{"formula": "monoclinic HfO2", "case": "point defect Cu_{Hf}, net magnetization 1 μB (q = 0), 2 μB (q = -1), metastable geometry for q = 0", "xc": "DFT (r2SCAN)", "remark": "the same atoms are lower as another defect; may be a broken-symmetry spin state; the spin is unsure; such values missed their lab check", "effective phonon energy at charge 0, 0/-1 configuration coordinate [meV]": 21, "Franck–Condon relaxation energy in charge state -1 after a vertical transition from charge state 0 [eV]": 0.83, "S (q = -1, from the q = 0 geometry)": 21, "effective phonon energy at charge -1, 0/-1 configuration coordinate [meV]": 31, "full width at half maximum of the emission band at 0 K for electron capture at charge 0 [eV]": 0.51}